DFT results

* Mg2TiO4 in Pbam: SCAN+rVV10 energy difference ΔE with respect to the Fd-3m phase 57.15 meV per atom